Simulation summary

bare Mo(110), reaction Ru(tmm)(CO)3 → Ru(tmm)(CO)2* + CO* (Ru(tmm)(CO)3 = tricarbonyl(trimethylenemethane)ruthenium) at a full inhibitor layer of aniline (bound by aniline → C6H6N* + ½ H2; 2.6 per nm²), 1.54 nm² cell by optB88-vdW//r²SCAN+rVV10 (remark: not checked against measurements; from a constrained structure, not a true saddle; the inhibitors move aside, over an unknown barrier; the top may be a constrained point on the way into the layer) => energy of the transition state with respect to the separated reactants 0.86 eV, energy barrier with respect to the adsorbed state 1.47 eV, ΔETS, inhibited minus uninhibited surface, each at its best site 5.36 eV
amorphous SiO2 with 4.1 OH per nm², MoO2Br2 adsorbed on a full inhibitor layer of acetic acid (bound by AcOH + OH* → C2H3O2* + H2O; 3.4 per nm²), less one molecule per cell,, 1.45 nm² cell by ωB97M-V//r²SCAN+rVV10 (remark: not checked against measurements; one patch of a glass that a learned potential made; the slab has a lower form) => adsorption energy of the intact molecule, negative when bound -0.89 eV